Computed values

Crystal, Space group, System, Theory, Remark, Result
Pb3STe2, I4/mmm, "+2.4% uniaxial strain along [001], other dimensions held", HSE06@PBE, -, computed band gap 0.40 eV
Pb2RuSnO6, "P4/mmm, #123", -, DFT-PBE, doubtful, density of states within about 0.2 eV of the Fermi level 0.343 states/eV per atom; largest spin moment on one atom 0.846 μB